Computed values

1. BSe (Fmm2): r2SCAN+rVV10 (remark: elastically unstable) elastic modulus c11 262 GPa, elastic modulus c12 9.1 GPa, elastic modulus c13 39.2 GPa, elastic modulus c22 33.7 GPa, elastic modulus c23 2.1 GPa, elastic modulus c33 263 GPa
2. ZnTi(SO4)3 (R3c): r2SCAN meta-GGA elastic modulus c11 96.6 GPa, elastic modulus c12 29.6 GPa, elastic modulus c13 76.9 GPa, elastic modulus c33 145 GPa, elastic modulus c44 54.8 GPa, elastic modulus c14 -13.0 GPa